Simulation summary

formula & theory & remark & E_ad, free-atom reference (negative for exothermic adsorption) [eV] \\
\hline
lone W adatom on the Pt-alloyed Cu(100) surface, with Pt in 25% of top-layer sites & r2SCAN+rVV10 & this method missed its lab check on metal adatoms; a lower site may have been missed; the adatom is metastable, as it's lower once it enters or rearranges the surface; functionals disagree on its spin; the added element's arrangement is assumed & -4.054 \\